DFT results

We ran PBE on RhNiAl2 (P4/mmm) and found that its density is 6.909 g/cm³, its average nearest-neighbor distance ⟨d_NN⟩ is 2.563 Å, its unit-cell parameter a is 4.210 Å, its unit-cell parameter c is 2.923 Å and its Ni-site bond length averaged over the 8 nearest neighbours is 2.563 Å. When ordered W0.5Mo0.5Se2 (P-3m1) is calculated with rev-vdW-DF2, the density is 8.002 g/cm³, the average nearest-neighbor distance ⟨d_NN⟩ is 2.540 Å, the unit-cell parameter a is 3.302 Å, the unit-cell parameter c is 26.18 Å and the Se-site bond length averaged over the 3 nearest neighbours is 2.540 Å.